## InGaZnO₄ (amorphous, surface OH: 6.9 nm⁻²), band of the O-H stretch of hydrogen-bonded OH bonded to Ga and In (one mode per cell) at the reacting site before the step O-H* + O-AlMe2* → (O)2AlMe* + CH4 (earlier: AlMe3 monomer binds at O-H and loses Me as CH4), supercell cross-section 1.2 nm²
r2SCAN+rVV10 results
remark: not checked against measurements; one small patch, and a learned potential made the glass; noisy force constants
absolute IR intensity A per cell (E-field perpendicular to the surface): 9.6 km/mol